When an excess electron self-trapped as a small polaron in C<sub>10</sub>H<sub>8</sub>Dy<sub>2</sub>N<sub>4</sub>O<sub>14</sub>S [C2/c] is calculated with r2SCAN+rVV10 (remark: the carrier may be free), the energy gain of the trapped state over the delocalized state is 0.75 eV, the level depth from the CBM (E<sub>CBM</sub> − E) is 1.65 eV and the energy cost of the lattice distortion is 0.90 eV.

We ran r2SCAN+rVV10 on Sr<sub>2</sub>GaO<sub>3</sub>Br [P4/nmm] and found that its minimum gallium–oxygen bond distance d<sub>min</sub> is 1.87 angstrom, its minimum strontium–oxygen bond distance d<sub>min</sub> is 2.44 angstrom and its minimum strontium–bromine bond distance d<sub>min</sub> is 3.09 angstrom.

When LiBrF<sub>6</sub> [C2/m] is calculated with r2SCAN+rVV10, the energy cost of exfoliation per unit area (ΔE<sub>exf</sub>) is 14.0 meV Å⁻², the E<sub>exf</sub> per atom is 41 meV atom⁻¹, the ionization potential (IP) of the isolated layer is 9.30 eV and the single-layer electron affinity is 5.33 eV.

When a (110) slab of MgAs<sub>2</sub> [I4<sub>1</sub>22] (outermost layer a half layer of Mg, subsurface 2 As, from the bulk band edges) is calculated with HSE06 hybrid DFT, the ionization potential is 4.84 eV.